Simulation summary

tetragonal CrB (space group I41/amd) | DFT-PBE | shear modulus of elasticity: 230 GPa | E-modulus: 551 GPa
TiV2C3 (space group P-3m1) | DFT-r2SCAN | shear modulus of elasticity: 219 GPa | E-modulus: 529 GPa
Pd4InSb12 (space group Im-3) | DFT-r2SCAN | shear modulus of elasticity: 25 GPa | E-modulus: 67 GPa
hexagonal Sc3In (space group P63/mmc) | DFT-r2SCAN | shear modulus of elasticity: 43 GPa | E-modulus: 106 GPa
N2O4 (space group P21/c) | r2SCAN+rVV10 | shear modulus of elasticity: 7 GPa | E-modulus: 18 GPa
hexagonal Ce2O3 | DFT-r2SCAN | shear modulus of elasticity: 45 GPa | E-modulus: 120 GPa
LaPtAs (space group P63/mmc) | DFT-r2SCAN | shear modulus of elasticity: 45 GPa | E-modulus: 119 GPa
Co3Si (space group Fm-3m) | DFT-r2SCAN | shear modulus of elasticity: 102 GPa | E-modulus: 266 GPa
RbNa2Au3Bi2 (space group R-3m) | r2SCAN+rVV10 | shear modulus of elasticity: 15.1 GPa | E-modulus: 38.3 GPa
MgV(BO3)2 (space group R-3) | r2SCAN+U | shear modulus of elasticity: 86 GPa | E-modulus: 220 GPa
LiWSe2 (space group P-1) | DFT-r2SCAN | shear modulus of elasticity: 46.9 GPa | E-modulus: 117 GPa
NaCdF3 (space group R3c) | DFT-r2SCAN | shear modulus of elasticity: 21.4 GPa | E-modulus: 57 GPa